Simulation summary

PBEsol ΔSCF on r2SCAN+rVV10 geometries run on clean (110) surface of tungsten, Cl atom (in Cl3W; bonded to W, and to W of the surface) of reacted WCl5 (split into Cl3W (on W) and 2 × Cl (on W)), adsorbed at an areal density of 0.88/nm² (remark: its lab check passed, but had no case like this; other products may be lower) finished: Cl 2p3/2 binding energy (referenced to the Fermi level, calibrated to one measured line) = 199.14 eV
PBEsol ΔSCF on r2SCAN+rVV10 geometries run on Mo(110)-(2×1) with 0.5 ML of O in threefold hollow sites, Cl atom (bonded to 3 Mo of the surface) of adsorbed atomic Cl, adsorbed at an areal density of 0.89/nm² finished: Cl 2p3/2 binding energy (referenced to the Fermi level, calibrated to one measured line) = 199.00 eV
PBEsol ΔSCF on r2SCAN+rVV10 geometries run on Ru(0001)-p(2×2)-O (θ = 1/4, hcp sites), Cl atom (bonded to Mo, and to Ru of the surface; one of 2 alike) of intact adsorbed MoO2Cl2, adsorbed at an areal density of 0.99/nm² (remark: its lab check passed, but had no case like this; at best metastable, as a reacted form is lower) finished: Cl 2p3/2 binding energy (referenced to the Fermi level, calibrated to one measured line) = 198.44 eV
HSE06 ΔSCF on r2SCAN+rVV10 geometries run on Si(100)-(2×1) with the dangling bond of every dimer atom saturated by one H, Cl atom (in Cl3Hf; bonded to Hf; one of 3 alike) of the adsorbed product of the step Si-H* + HfCl4 → Si-HfCl3* + HCl, adsorbed at an areal density of 0.85/nm² (remark: its lab check passed, but had no case like this; the product may have lower forms; less sure, as electrons probably drifted into a level that the hole pulls down) finished: Cl 2p3/2 binding energy (referenced to the vacuum level of the adsorbate-free surface, calibrated to one measured line) = 204.46 eV
r2SCAN ΔSCF on r2SCAN+rVV10 geometries run on α-cristobalite SiO2(101) with 2.4 OSiMe3 and 2.4 OH per nm², Cl atom (bonded to Al) of intact adsorbed AlMe2Cl, coverage 0.61 per nm² (remark: its lab check passed, but had no case like this; one of several forms of this termination) finished: Cl 2p3/2 binding energy (referenced to the vacuum level of the adsorbate-free surface, calibrated to one measured line) = 203.25 eV
PBEsol ΔSCF on r2SCAN+rVV10 geometries run on bare amorphous InGaZnO4, Cl atom (bonded to Ti, and to Ga of the surface) of intact adsorbed TiCl4, coverage 0.86 per nm² (remark: its lab check passed, but had no case like this; one small patch, and a learned potential made the glass) finished: Cl 2p3/2 binding energy (referenced to the vacuum level of the adsorbate-free surface, calibrated to one measured line) = 204.67 eV
HSE06 ΔSCF on r2SCAN+rVV10 geometries run on bare monoclinic HfO2(-111), Cl atom (in Cl3Hf; bonded to Hf) of the adsorbed product of the step HfCl4 → HfCl3* + Cl*, coverage 0.76 per nm² (remark: its lab check passed, but had no case like this; the product may have lower forms) finished: Cl 2p3/2 binding energy (referenced to the vacuum level of the adsorbate-free surface, calibrated to one measured line) = 204.39 eV
PBEsol ΔSCF on r2SCAN+rVV10 geometries run on amorphous Al2O3 with 7.2 OH per nm², Cl atom (no bond to the surface; accepting 3 H bonds from O) of reacted SiMeCl3 (split into CH3Cl2Si (on O) and Cl (with no bond to the surface)), coverage 0.90 per nm² (remark: its lab check passed, but had no case like this; one small patch, and a learned potential made the glass; the surface is metastable, as it has a lower form; other products may be lower) finished: Cl 2p3/2 binding energy (referenced to the vacuum level of the adsorbate-free surface, calibrated to one measured line) = 203.17 eV
PBEsol ΔSCF on r2SCAN+rVV10 geometries run on clean RuAl(110), Cl atom (bonded to Si, and to Ru of the surface) of intact adsorbed SiH3Cl, adsorbed at an areal density of 1.00/nm² (remark: its lab check passed, but had no case like this; at best metastable, as a reacted form is lower) finished: Cl 2p3/2 binding energy (referenced to the Fermi level, calibrated to one measured line) = 200.19 eV
r2SCAN ΔSCF on r2SCAN+rVV10 geometries run on clean (111) surface of copper, Cl atom (bonded to Si; one of 2 alike) of intact adsorbed SiCl2, adsorbed at an areal density of 1.14/nm² (remark: its lab check passed, but had no case like this; at best metastable, as a reacted form is lower) finished: Cl 2p3/2 binding energy (referenced to the Fermi level, calibrated to one measured line) = 198.85 eV
PBEsol ΔSCF on r2SCAN+rVV10 geometries run on Ir(111) surface with a 1/4 ML (2×2) oxygen overlayer in fcc hollow sites, Cl atom (bonded to Ti, and to Ir of the surface; one of 2 alike) of intact adsorbed TiCl4, adsorbed at an areal density of 0.98/nm² (remark: its lab check passed, but had no case like this) finished: Cl 2p3/2 binding energy (referenced to the Fermi level, calibrated to one measured line) = 198.18 eV
HSE06 ΔSCF on r2SCAN+rVV10 geometries run on NH₂/NH-terminated a-Si₃N₄ (4.3 NH₂ nm⁻², 4.3 NH nm⁻²), Cl atom (bonded to Si; Cl-Si 2.04 Å; one of 4 alike) of intact adsorbed Si2Cl6, adsorbed at an areal density of 0.86/nm² (remark: its lab check passed, but had no case like this; one small patch, and a learned potential made the glass; the surface is metastable, as it has a lower form) finished: Cl 2p3/2 binding energy (referenced to the vacuum level of the adsorbate-free surface, calibrated to one measured line) = 203.82 eV